Simulation summary

According to PBEsol, the (100) Fe4 Ge2 Yb1 surface (P4₂/mnm, No. 136) (film thickness 10.6 Å) has a mean distance to the nearest neighbour of 2.370 Å, a distance between the film's outermost nuclei of 10.49 Å and a shortest distance between two atoms of 2.232 Å.

At the HSE06 level, the (11-20) Mg1 Pb1 Se2 surface (R3m, No. 160) (film thickness 12.0 Å) shows a mean distance to the nearest neighbour of 2.680 Å, a distance between the film's outermost nuclei of 11.86 Å and a shortest distance between two atoms of 2.527 Å.

According to r²SCAN, the (11-20) surface of TaVMoC2 (R3m) (7.6 Å film) has a mean distance to the nearest neighbour of 2.029 Å, a distance between the film's outermost nuclei of 6.219 Å and a shortest distance between two atoms of 1.942 Å.

At the r²SCAN level, the (001) P4 W1 surface (C2/c, No. 15) (film thickness 5.4 Å) shows a mean distance to the nearest neighbour of 2.237 Å, a distance between the film's outermost nuclei of 3.768 Å and a shortest distance between two atoms of 2.201 Å.

According to PBEsol, a (100) film of YbAu2Si2 (about 11 Å thick, with Pt for the outermost Au) has a mean distance to the nearest neighbour of 2.541 Å, a height between the outermost atoms of 8.879 Å and a distance from a replaced site to the nearest atom of the rest of the film of 2.400 Å.

At the r²SCAN level, the (001) Ag2 Pd5 surface (C2/c, No. 15) (film thickness 10.7 Å) shows a mean distance to the nearest neighbour of 2.724 Å, a distance between the film's outermost nuclei of 9.970 Å and a shortest distance between two atoms of 2.636 Å.

According to HSE06+D3, a 2D slab of Cd1 I2 (P-3m1, No. 164) (3 layers thick) has a mean distance to the nearest neighbour of 3.002 Å, a height between the outermost atoms of 17.52 Å and a mean spacing of the layers of 7.054 Å.

According to PBEsol, the (010) surface of CaCuBi (Pnma) (11.5 Å film) has a mean distance to the nearest neighbour of 2.798 Å, a distance between the film's outermost nuclei of 9.651 Å and a shortest distance between two atoms of 2.700 Å.